DFT results

Formula; Space group; Case; expt.; Functional; Remark; Result
In4P3As; P1; Cd substituting for In (site 1 of 4), 1 in 16; -; DFT (PBEsol); -; "length of lattice vector a 4.182 angstrom; b 7.269 angstrom; cell length c 7.247 angstrom; mean distance between the dopant and its 4 nearest neighbours 2.558 angstrom; per-atom volume change ΔV/V_0 -0.285 %"
trigonal alumina (Al2O3); #152; -; Al2O3 (phase not stated): band gap 9.0 eV (approximate); DFT (LDA); -; computed E_gap 3.51 eV
orthorhombic In3P2As(100) slab; #44; 6.3 Å thick film; -; PBE0; -; computed smallest direct gap 2.306 eV
rhombohedral Mg4CdSe5(11-20) slab; #160; 6.4 Å thick film; -; AM05; -; CBM depth below vacuum 3.28 eV
L12 LaTl3; #221; -; -; DFT (PBE); -; N(E) within ~0.2 eV of E_F 0.485 states/eV per atom
monoclinic sodium metasilicate (Na2SiO3); #8; -; -; DFT (PBEsol); doubtful: it relaxed to a cell whose proportions differ from the given one's by over 8%; "computed largest gap near E_F 3.888 eV; computed energy gap between occupied and unoccupied states 3.888 eV"
rock-salt PbSe; Fm-3m; S substituting for Se, 1 in 16; -; DFT (PBEsol); -; "length of lattice vector a 6.092 angstrom; mean distance between the dopant and its 6 nearest neighbours 2.997 angstrom; per-atom volume change ΔV/V_0 -0.595 %"
cubic CaZrO3; Pm-3m; Nb substituting for Zr, 12.5% Nb; -; AM05; doubtful; "net spin magnetization integrated over the cell 0.333 Bohr magnetons; maximum spin magnetic moment on a single atom 0.094 Bohr magnetons"
BaPbNb2O6; Fm-3m; neutral Pb-on-Nb antisite, 30-atom cell; -; DFT (r2SCAN); -; N(E) within ~0.4 eV of E_F 0.204 states/eV per atom
trigonal GaAlNAs; #156; -; -; DFT (PBEsol); -; E_form -0.26 eV per atom
monoclinic W3Ge2Si4(100) slab; #12; 16.0 Å thick film; -; PET-OMat-S (machine-learned potential); -; surface energy γ 1.82 J m⁻²
alpha-cristobalite GeO2; P41212; (001) surface, 7.3 Å film; -; PET-OMAD-S+D3(BJ) (machine-learned potential); -; surface energy γ 1.71 J m⁻²
tetragonal Ba4Al2TaNbO12; #139; -; -; DFT (PBE); -; "crystal density 6.754 g cm⁻³; ⟨d_NN⟩ 2.146 angstrom; length of lattice vector a 5.704 angstrom; cell length c 16.16 angstrom; average distance from Ta to its 6 nearest neighbors 2.005 angstrom; average distance from Nb to its 6 nearest neighbors 2.006 angstrom"
tetragonal Ga3SbS4; #139; -; -; DFT (PBE); -; K_0 60 GPa
tetragonal TiPd2Zn; #123; substitutional Mn on the Ti site (MnTi), with 25% manganese; -; LAK; -; "N(E) within ~0.4 eV of E_F 0.522 states/eV per atom; degree of spin polarisation around E_F 14.44 %; net spin magnetization integrated over the cell 6.014 Bohr magnetons; maximum spin magnetic moment on a single atom 4.161 Bohr magnetons"
beta-germanium nitride(0001) slab; -; 7.8 Å thick film; -; HSE06@PBE; -; computed smallest direct gap 1.862 eV